Simulation summary

monoclinic Fe-Pd-Ni compound FePdNi4 (100) surface in C2/m, slab thickness = 11.3 Å by HSE06 -> work function Φ 4.26 eV
Zr2Ni2In in Cmmm, (110) surface, 11.3 Å film by r2SCAN -> work function Φ 3.69 eV
rhombohedral Sc-Ir-Ag compound Sc4Ir3Ag (11-20) surface in R-3m, slab thickness = 4.6 Å by PBEsol -> work function Φ 3.70 eV
monoclinic FrAgF5 (francium silver fluoride) in C2/m, (100) facet, slab thickness = 13.3 Å by PBEsol -> work function Φ 8.47 eV
TiCoP in Pnma, (010) surface, 7.0 Å film by MS1 -> work function Φ 4.31 eV
ZrPtGe in P63mc, (11-20) surface, 8.6 Å film by HSE06 -> work function Φ 4.45 eV
NiCu4, (110) film, about 8 Å thick ({210} on the underlying cubic axes), with Ru for the outermost Cu by PBEsol -> work function Φ 4.28 eV
ScRuIn, (10-10) film, about 11 Å thick (on the ordered crystal's own axes), with Si for the outermost In by HSE03 -> work function Φ 4.14 eV
monoclinic Rh-Cu-Al compound Rh2CuAl8 (010) surface in C2/m, slab thickness = 20.4 Å by AM05 -> work function Φ 4.20 eV
Ti-Ru-Zn compound Ti3RuZn2, thin (101)-oriented layer, slab thickness ca. 9 Å, Miller indices {310} in the underlying cubic lattice, Zr substitution at the outermost Ti positions by PBEsol -> work function Φ 3.71 eV
hexagonal Y-Rh-Zn compound YRhZn (10-10) surface in P-62m, slab thickness = 6.1 Å by r²SCAN+rVV10 -> work function Φ 3.39 eV
cubic Ti2Rh6B (titanium rhodium boride) in Fm-3m, (111) facet, slab thickness = 18.0 Å by r2SCAN -> work function Φ 5.23 eV
tetragonal Co-Zn-Ga compound Co4ZnGa3 (110) surface in P4/mmm, slab thickness = 4.0 Å by HSE06 (remark: doubtful) -> work function Φ 4.38 eV
Y-Pd-Sn compound YPd2Sn, thin (110)-oriented layer, about 7 Å thick, with gold in place of the outermost palladium by rev-vdW-DF2 -> work function Φ 4.14 eV
hexagonal Mg-Y-Au-Ga compound Mg3Y3Au2Ga (10-10) surface in P-62m, slab thickness = 13.1 Å by HSE06 -> work function Φ 3.25 eV
tetragonal triuranium silicide (101) surface, slab thickness = 4.8 Å by r2SCAN -> work function Φ 3.59 eV
hexagonal BeHfSi (beryllium hafnium silicide) in P6_3/mmc, (11-20) facet, slab thickness = 7.4 Å by HSE06 -> work function Φ 4.69 eV
tetragonal Y-Ni-Sn compound YNi4Sn6 (001) surface in I-42m, slab thickness = 13.9 Å by PBEsol -> work function Φ 4.45 eV
HfTiN in C2/m, (001) surface, 4.8 Å film by r2SCAN -> work function Φ 3.94 eV
trigonal tin ditelluride (SnTe2) in P-3m1, (0001) facet, slab thickness = 11.4 Å by MS-PBEl -> work function Φ 4.82 eV
LaScGa2 in Fm-3m, (110) surface, 7.5 Å film by LDA -> work function Φ 3.85 eV
SrMgAgAl2 in Imm2, (010) surface, 4.5 Å film by r2SCAN -> work function Φ 3.01 eV
Y-Pd-Zn-Al compound Y4PdZn2Al, thin (10-10)-oriented layer, slab thickness ca. 7 Å, Miller indices {211} in the underlying cubic lattice, Sn substitution at the outermost Al positions by HSE06 -> work function Φ 3.23 eV
Au3Ga2Al, (001) film, about 10 Å thick ({001} on the underlying tetragonal axes) by PBEsol -> work function Φ 4.25 eV